Simulation summary

Compound & Space group & Theory & Result \\
\hline
YSc₇ & #71 & r2SCAN & mean Bader basin volume (Y) 29.6 Å³; mean Bader basin volume (Sc) 25.6 Å³ \\
AcAuSbH & #156 & r2SCAN & mean Bader charge (Ac) 1.88 e; mean Bader charge (Au) -0.81 e; mean Bader charge (Sb) -0.65 e; mean Bader charge (H) -0.41 e \\